DFT results

Q: What does DFT (LDA) give for the (001) face of monoclinic ZrO₂ (space group P2₁/c, monoclinic) (5.2 Å slab)?
A: The electron affinity χ is 3.5 eV.
When ZrO2 (phase not stated) is measured, the electron affinity is 2.4 eV.

Q: What does WC give for the (100) face of tetragonal HfO₂ (10.8 Å slab)?
A: The electron affinity χ is 2.1 eV.
As measured, HfO2 (phase not stated) has an electron affinity of 2.5 eV.